DFT results

Formula, Space group, System, Method, Theoretical energy band gap [eV]
CsKAgSb, Ama2, -, HISS, 1.94
(10-10)-oriented Mg3PtGa3Ge2 surface, P-62m, 17.5 Å film, HSE, 0.00
Pt5Sn, Cmmm, -, HSE, 0.00
(010)-oriented Ti2NiAs surface, P2_1/m, 5.4 Å film, HSE, 0.00